Q: What does PBEsol on HSE06 geometries give for an O vacancy (charge +2; 3.2 Å into the amorphous SiO2 from the interface; nearest its centre are O at 2.5 Å, Si at 2.8 Å and O at 3.0 Å) in a stack of amorphous SiO2/amorphous InGaZnO4 heterostructure (remark: atoms' shifts narrowly missed their lab check; one small model of the interface; includes a wider rearrangement of the stack; atoms move off their sites)?
A: The defect-induced O 1s core-level binding-energy shift without final-state effects, for an individual atom 3.2 Å from the defect centre is 0.40 eV, the defect-induced O 1s core-level binding-energy shift without final-state effects, for an individual atom 3.3 Å from the defect centre is 1.12 eV, the defect-induced Si 2p core-level binding-energy shift without final-state effects, for an individual atom 3.3 Å from the defect centre is 1.00 eV, the defect-induced O 1s core-level binding-energy shift without final-state effects, for an individual atom 3.6 Å from the defect centre is 0.67 eV, the defect-induced Si 2p core-level binding-energy shift without final-state effects, for an individual atom 3.6 Å from the defect centre is 0.87 eV and the defect-induced Si 2p core-level binding-energy shift without final-state effects, for an individual atom 3.7 Å from the defect centre is 1.30 eV.

Task: estimate the PBEsol on HSE06 geometries result for an O vacancy (charge +2; 3.7 Å into the amorphous HfO2 from the interface; nearest its centre are O at 0.6 Å, Hf at 1.9 Å and Hf at 2.1 Å) in a stack of amorphous HfO2/amorphous InGaZn4O7 heterostructure (remark: atoms' shifts narrowly missed their lab check; one small model of the interface; includes a wider rearrangement of the stack; atoms move off their sites; the defect has rebonded away from its first site).
Answer: defect-induced O 1s core-level binding-energy shift without final-state effects, for an individual atom 0.6 Å from the defect centre 0.74 eV, defect-induced Hf 4f core-level binding-energy shift without final-state effects, for an individual atom 1.9 Å from the defect centre 0.41 eV, defect-induced Hf 4f core-level binding-energy shift without final-state effects, for an individual atom 2.1 Å from the defect centre 0.10 eV, defect-induced O 1s core-level binding-energy shift without final-state effects, for an individual atom 2.3 Å from the defect centre 0.22 eV, defect-induced Hf 4f core-level binding-energy shift without final-state effects, for an individual atom 2.4 Å from the defect centre 0.22 eV and defect-induced O 1s core-level binding-energy shift without final-state effects, for an individual atom 2.5 Å from the defect centre 0.48 eV

Task: estimate the PBEsol on HSE06 geometries result for a Si dangling bond (backed by two Si and one Ge) with added F (charge 0; 0.2 Å into the amorphous SiO2 from the Si0.5Ge0.5/SiO2 interface at the channel's upper face; nearest its centre are F at 0.8 Å, Si at 0.8 Å and Si at 2.8 Å) in a stack of HfO2/SiO2 on strained Si0.5Ge0.5(001) with the in-plane lattice constant of Si (remark: atoms' shifts narrowly missed their lab check; one small model of the interface; the alloy is an ordered stand-in).
Answer: defect-induced O 1s core-level binding-energy shift without final-state effects, for an individual atom 4.1 Å from the defect centre 0.00 eV, defect-induced Ge 2p core-level binding-energy shift without final-state effects, for an individual atom 4.2 Å from the defect centre 0.04 eV, defect-induced O 1s BE shift without final-state effects (mean of 2 atoms 4.2 Å from the defect center) -0.05 eV, defect-induced Si 2p core-level binding-energy shift without final-state effects, for an individual atom 4.3 Å from the defect centre 0.03 eV, defect-induced O 1s core-level binding-energy shift without final-state effects, for an individual atom 4.3 Å from the defect centre -0.02 eV and defect-induced Ge 2p core-level binding-energy shift without final-state effects, for an individual atom 4.3 Å from the defect centre 0.02 eV

Task: estimate the PBEsol on HSE06 geometries result for an O vacancy (charge +2; 1.9 Å into the amorphous Al2O3 from the interface; nearest its centre are O at 1.4 Å, Al at 1.7 Å and O at 1.7 Å) in a stack of amorphous Al2O3 on (-201) β-Ga2O3 (remark: atoms' shifts narrowly missed their lab check; one small model of the interface; the glass has partly ordered).
Answer: defect-induced O 1s core-level binding-energy shift without final-state effects, for an individual atom 2.5 Å from the defect centre 0.35 eV, defect-induced O 1s core-level binding-energy shift without final-state effects, for an individual atom 2.9 Å from the defect centre 0.49 eV, defect-induced O 1s core-level binding-energy shift without final-state effects, for an individual atom 3.1 Å from the defect centre 1.25 eV, defect-induced O 1s XPS binding energy shift in the initial-state approximation for the one atom of the lower-valued of 2 types located 3.2 Å from the center of the defect 0.47 eV, defect-induced initial-state O 1s binding-energy shift for one atom 3.2 Å from the defect center (higher-valued of 2 site types at that distance) 0.55 eV and defect-induced Al 2p XPS binding energy shift in the initial-state approximation for the one atom of the lower-valued of 2 types located 3.2 Å from the center of the defect 0.64 eV